[GGA-PBEsol] NiCo2Ge2(013) surface in Pmma, orthorhombic, no spin: surface energy per unit area = 1.98 J/m2
[r²SCAN] MoBa3N3(10-11) surface in R-3, rhombohedral: surface energy per unit area = 0.55 J/m2
[r²SCAN] TaNb in Cmmm, (111) surface: surface energy per unit area = 2.38 J/m2
[r²SCAN] one-dimensional long-period superstructure Cu3Pd(110) surface in P4/mmm, tetragonal: surface energy per unit area = 1.83 J/m2